Ta-doped (10-11)[1-210] symmetric tilt GB in hcp Ru, ground-state solute position, one solute per 0.66 nm² of boundary; r2SCAN; nearest Ru neighbour distance from the Ta solute: 2.64 Å; Bader charge of the tantalum solute: 1.41 e; atomic volume of the Ta solute (Voronoi): 14.6 Å³
Ta at the coincidence-site interface formed by joining Mo(110) to Ru(0001), most stable site, 1 solute atom per 1.05 nm² of interface area, commensurate at 15:16 surface cells, rotation 24.7°, ε(Ru) = 3% and 0.9%; r2SCAN (remark: an idealized interface, with no sites tried inside the Ru); nearest Ru neighbour distance from the Ta solute: 2.59 Å; nearest Mo neighbour distance from the Ta solute: 2.74 Å; Bader charge of the tantalum solute: 0.86 e; atomic volume of the Ta solute (Voronoi): 16.2 Å³